Compound  Case  Functional  Remark  O 1s core-level binding energy (CLBE, from the surface's pre-adsorption vacuum level, aligned to one measured peak) [eV]  O 1s CLS relative to the substrate component [eV]
hydroxylated α-cristobalite SiO2(101) (single silanols, 4.9 OH/nm²)  surface O atom (bonded to Si, and to Hf of the adsorbate; 0.4 Å below the adsorbate-free surface's top heavy atom) beside the adsorbed product of the step O-Hf(OEt)3* + H2O → O-Hf(OH)(OEt)2* + EtOH (earlier: Hf(OEt)4 monomer binds at O-H and loses OEt as EtOH), coverage 0.61 × 10¹⁴ cm⁻²  PBEsol ΔSCF on r²SCAN+rVV10 geometries  its lab check passed, but had no case like this; the product may have lower forms  536.98  -0.96